First-principles data

According to PBE0-D3(BJ), the gas-phase reaction InF2Cl → InF2 + Cl has a In-Cl distance to the leaving ligand in the reactant of 2.278 Å, a total Wiberg-Mayer bond order to the leaving ligand of 0.98, a relaxed force constant of the bond that breaks of 244 N/m, a Bader charge on the leaving ligand in the reactant of -0.52 e and an electronic dissociation energy to unrelaxed fragments of 353 kJ/mol.